DFT results

crystal, space group, system, functional, remark, result
reaction Cu(Me-amd)* → Cu(CH3NC(CH3)NCH2)* + H* on Al-terminated θ-CuAl2(001) precovered with 6.8 CH3 per nm², -, "1.46 nm² cell, Me-amd: N,N'-dimethylacetamidinate", rev-vdW-DF2, "the surface itself rearranges; the layer rearranges into a higher form than its reference, and a lower one may exist", "C–H distance in the transition state, breaking bond 1.87 angstrom; magnitude of the TS imaginary frequency with the slab atoms held fixed 725 cm^-1; transition-state net Bader charge of the adsorbate -1.58 e; ΔZPE‡ (forward) -0.21 eV"
MgZnO2, Pmc21, "Ca on Mg's site, an ordered alloy", DD-RSH-CAM, -, "zero-phonon transition energy for electron capture by the q = +1 defect 4.50 eV; lattice reorganization energy λ (e⁻ capture, initial q = +1) 1.21 eV; mean energy of the phonons coupled to electron capture by a center of charge +1 49 meV; lower limit on the Huang–Rhys factor for electron capture by a center of charge +1 24.5; classical barrier for nonradiative electron capture in the +1 charge state 2.25 eV; luminescence peak if a centre of charge +1 captures an electron radiatively 3.29 eV"
amorphous In-Ga-O with In:Ga = 1:5, -, "Ga atom (bonded to 4 O at 1.80 to 1.86 Å), quenched sample no. 4, free of defects", HSE06 on r2SCAN geometries, such values missed their lab check; a learned potential made the glass, C_Q (e²qQ/h) of ⁷¹Ga -21.1 MHz
α-cristobalite SiO2(101) surface with 4.9 single silanol groups per nm², -, "band of the O-H stretch of OH bonded to Hf and Si (one mode per cell) at the reacting site before the step Hf-O-H* + Hf(NMe2)4 → Hf-O-Hf(NMe2)3* + HNMe2 (earlier: HfCl4 binds at O-H and loses Cl as HCl, then H2O replaces the grafted group's Cl with OH, releasing HCl (three times)), 1.6 nm² surface cell", r2SCAN+rVV10, -, mean length of the bonds involved in the stretch 0.969 angstrom; Cartesian force constant of the bonded pair projected onto the bond axis 46.2 eV/Å²
ferroelectric Pca2_1 Hf0.5Zr0.5O2(001) film sandwiched between Mo(110) electrodes under short-circuit conditions, -, "8 cation planes thick, ordered alloy, bcc Mo strained to fit the film, single domain, polarization counted from cubic fluorite, with In in place of all the outermost cations and 1/2 O removed for each outermost cation at its top interface, polarized away from the top interface", LDA on r2SCAN+rVV10 geometries, the same calculation in HSE06 missed its lab check; an interface reacted, electron SBH at the interface on the tail side of the polarization vector 2.89 eV; Schottky barrier for electrons Φ_Bn (P toward the contact) 1.12 eV; hole barrier Φ_h at the interface with negative bound polarization charge 0.98 eV; hole barrier Φ_h at the interface with positive bound polarization charge 2.75 eV
reconstructed F-terminated a-Al2O3 surface, -, "recoil ejection of F from the surface, 9.44 eV F recoil perpendicular to and away from the surface, site 1.58 Å below the outermost atom, 2 F–Al surface bonds, cell area 1.11 nm², 0 K, one run", r2SCAN molecular dynamics, a learned potential made the glass, local magnetic moment in the atomic spheres of the F at 5.63 fs 0.00 μB; local magnetic moment in the atomic spheres of the F at 11.9 fs 0.00 μB; local magnetic moment in the atomic spheres of the F at 17.93 fs 0.00 μB; local magnetic moment in the atomic spheres of the F at 26.36 fs 0.00 μB; local magnetic moment in the atomic spheres of the F at 36.29 fs 0.31 μB; local magnetic moment in the atomic spheres of the F at 47.66 fs 0.43 μB
a-Ga2O3, -, "O atom (of a hydroxyl; neighbours Ga at 1.83 Å (which has 4 O), Ga at 1.94 Å (4 O); H at 1.006 Å; 1.01 Å from the defect) at interstitial H (charge +1; as a hydroxyl; nearest metals Ga at 2.3 Å, Ga at 2.4 Å, Ga at 2.4 Å, Ga at 2.5 Å and Ga at 2.9 Å)", r²SCAN, such values missed their lab check; a learned potential made the glass, nuclear quadrupole coupling constant C_Q of ¹⁷O 6.45 MHz; EFG asymmetry parameter η 0.21
ScAl7N8, No. 8, "substitutional gadolinium impurity at the aluminum site, chemically ordered alloy, 2a site, 4 N neighbors, mean bond length 1.91 Å", HSE06, this charge state isn't settled, minimum Gd–N interatomic distance in charge state +1 2.18 angstrom; displacement of Gd from the lattice site in charge state +1 0.14 angstrom; minimum Gd–N interatomic distance in charge state 0 2.21 angstrom; displacement of Gd from the lattice site in charge state 0 0.04 angstrom
diamond cubic Si, No. 227, "complex of carbon in an interstitial position and substitutional germanium, spin state with total moment 0 μB for defect charge 0 and 1 μB for defect charge -1", HSE06, -, E(0/−) - E_VBM 1.03 eV; E_CBM - E(0/−) 0.11 eV
single Al adatom on free-standing pristine monolayer 1H-WSe2 under 4% biaxial tensile strain, -, -, HSE06+rVV10 on r2SCAN+rVV10 geometries, "not checked against measurements; at its deepest site the atom has taken the place of one W, which it pushed off", energy barrier for passing through the monolayer from its lowest-energy site 2.01 eV
Co_i in amorphous TiSi2O6, -, Fermi energy at midgap, HSE06 on r2SCAN geometries, not checked against measurements; a learned potential made the glass, most stable charge state 2 e
Ru, No. 194, "defect pair of interstitial oxygen and off-center chlorine substituting for ruthenium, periodic simulation cell of 96 sites", PBEsol on rescaled r2SCAN geometries, "not checked against measurements; may include binding to the vacancy beside Cl; the interaction reaches far, so further shells and periodic images may matter; only an order of magnitude, with no vibrational entropy", "equilibrium log₁₀[c_pair/(c_1 c_2)] in dilute solution at 100 °C (c_1 and c_2 for unpaired atoms, all concentrations per host atom) 20.0; equilibrium log₁₀[c_pair/(c_1 c_2)] in dilute solution at 400 °C (c_1 and c_2 for unpaired atoms, all concentrations per host atom) 10.9"
amorphous In-Ga-O with In:Ga = 1:2, -, "In atom (neighbours O at 2.16, 2.17, 2.22, 2.22, 2.26 and 2.28 Å; nearest metal Ga at 3.10 Å; 5.88 Å from the defect) at an O vacancy holding one H (charge 0; as H on metal; the missing O was bonded to 4 In; nearest metals In at 2.0 Å, In at 2.3 Å, In at 2.4 Å, Ga at 3.4 Å and Ga at 3.6 Å)", LAK on r2SCAN geometries, not checked against measurements; a learned potential made the glass; it may ionize in a larger cell; the isotropic part lacks core polarization; this form is never the stable one in HSE06, isotropic hyperfine constant A_iso of ¹¹⁵In 220 MHz; principal ¹¹⁵In hyperfine coupling constant of least magnitude 219 MHz; ¹¹⁵In hyperfine interaction along the principal axis of second-strongest coupling 219 MHz; strongest principal hyperfine coupling to the indium-115 nucleus 221 MHz
amorphous indium gallium zinc oxide with an atomic ratio of In:Ga:Zn = 2:1:2, -, "O atom (bonded to 2 In and 2 Zn; to 1 In and 2 Zn without the defect; 2.72 Å from the defect) at interstitial H (charge -1; as H on metal; nearest metals Zn at 1.7 Å, Zn at 1.7 Å, In at 3.2 Å, In at 3.2 Å and Zn at 3.5 Å)", r²SCAN, "not checked against measurements; a learned potential made the glass; usually not the lowest form at this charge; without the cell's charged background, about 0.2 eV higher per unit of positive charge; with the core hole its sign may differ", "initial-state oxygen 1s core-electron binding energy minus its mean value in the film without defects -0.20 eV; ΔE_B(O 1s, initial state) with respect to the same site in the defect-free cell 0.28 eV"
ZnSe (F-43m) with I on 6.25% of the Se sites (1.4×10²¹ cm⁻³), -, "periodic array of neutral dopants, at the undoped r2SCAN lattice, no spin-orbit coupling", LAK on r2SCAN geometries, the same calculation in HSE06 missed its lab check; the sampled k-points may miss some valleys, E_F relative to the VB edge 3.569 eV; blue shift of the absorption edge 1.392 eV; electron conductivity effective mass 0.412 mₑ; ħω_p 2.15 eV
reaction Ni(iPr-dad)2* → Ni(iPr-dad)* + iPr-dad* on Ni/Si-terminated NiSi(111) precovered with 1.3 N(CH3)2 per nm², -, "1.54 nm² cell, iPr-dad: 1,4-diisopropyl-1,4-diazabutadiene", RPBE//rev-vdW-DF2, "the barrier may be too high, as the path starts above the reactants' lowest state; DFT didn't follow the whole path; the reactant is unbound in this method, so this means little", E_a from the adsorbed reactant 1.63 eV
interstitial O2 molecule in a-GaZnO with Ga:Zn = 5:1, -, mean over sites next to voids, r²SCAN, "a learned potential made the glass; not checked against measurements, and a related check on crystals missed", E_CBM - E(0/2−) 0.74 eV; E_CBM - E(0/−) 0.82 eV; E_CBM - E(−/2−) 0.65 eV
magnesium diffusing through bulk aluminum, -, -, r²SCAN, this method missed its lab check, energy penalty for substitutional occupancy by Mg relative to its most stable state there 0.00 eV; E(Mg_Al + V_Al pair) − E(most stable Mg state there) 0.72 eV
monoclinic HfO2, P21/c, "Ba on Hf's site next to interstitial F, charge -1, on the O site with 3 Hf at 2.04 to 2.14 Å, atom: Ba with 7 O at 2.41 to 2.70 Å and 1 F at 2.42 Å, part of the defect", r²SCAN, -, ground-state Bader charge of Ba 1.59 e
one W atom inserted into an a-C:H network containing 36% hydrogen, -, "in charge state +2, E_F = (E_VBM + E_CBM)/2, averaged over the most favourable site per cell", PBEsol on r2SCAN geometries, not checked against measurements; the glass is a bond-switching model; an electronic state is unsure; the glass settled further in some cells, insertion energy relative to bulk W 6.23 eV; solution energy (atomic W reference) -2.92 eV
Au, Fm-3m, "Sn on Au's site at the 1/2⟨110⟩ 60° dislocation, Burgers vector 1/2⟨110⟩, line along ⟨110⟩, glide plane (111), one defect per 8.7 Å of line", RPBE on PBEsol geometries, the same calculation in r2SCAN missed its lab check in other metals, "defect–dislocation binding energy, positive for attraction 0.17 eV"
heavily doped CdTe (F-43m) with 6.25% substitution of Te by N ([N] = 9.0×10²⁰ cm⁻³), -, "ordered neutral dopants, r2SCAN+rVV10 lattice parameters of the pristine host, spin-orbit coupling neglected", LAK on r2SCAN geometries, not checked against measurements, number of delocalised holes introduced per dopant 1
amorphous indium gallium zinc oxide with an atomic ratio of In:Ga:Zn = 3:1:2, -, "O vacancy holding one H (charge 0; as H on metal; the missing O was bonded to 2 In and 1 Ga; nearest metals Ga at 1.8 Å, In at 2.4 Å, In at 2.5 Å, Ga at 3.1 Å and Zn at 3.2 Å)", r²SCAN, not checked against measurements; a learned potential made the glass; it may ionize in a larger cell; this form is never the stable one in HSE06, "standard deviation of the complete electron paramagnetic resonance line shape from hyperfine coupling to indium, gallium and hydrogen nuclei 700.3 mT; standard deviation of the complete electron paramagnetic resonance line shape from hyperfine coupling to all indium, gallium and hydrogen nuclei but the single largest contributor 20.1 mT; spin PR (fraction of the ~170-atom supercell) 0.031"
amorphous Ga-Zn-O with Ga:Zn = 2:1, -, "Ga atom (neighbours O at 1.82, 1.84, 1.88 and 1.89 Å; nearest metal Ga at 2.94 Å; 4.28 Å from the defect) at an O vacancy holding one H (charge 0; as H on metal; the missing O was bonded to 2 Ga and 1 Zn; nearest metals Ga at 1.8 Å, Ga at 2.0 Å, Zn at 2.4 Å, Ga at 3.6 Å and Ga at 3.6 Å)", HSE06 on r2SCAN geometries, a learned potential made the glass; it may ionize in a larger cell; this form is never the stable one in HSE06, s-like net spin within the atom's PAW radius 0.004 electrons; spin-up minus spin-down p occupancy of the atom's PAW sphere 0.004 electrons; atomic d spin population ρ_d within the PAW radius 0.001 electrons